DFT results

Crystal & Case & Functional & e²qQ/h for ¹¹B [MHz] & Spin density integrated over the atom's Voronoi cell [electrons] \\
\hline
hexagonal boron nitride & nitrogen-carbon pair (N$_\text{B}$–C$_\text{B}$), at the measured lattice, charge 0, spin 1/2, about C1 symmetry, nucleus: B with 3 N at 1.45 to 1.47 Å, 2.49 Å from the atom with the most spin & r2SCAN on HSE06 geometries & 3.46 & 0.033 \\